{"formula": "PdNi4Cu4", "sg": "I4/mmm", "case": "(110) surface, 10.7 Å film", "xc": "HISS", "magnetic moment [μB/atom]": 0.44}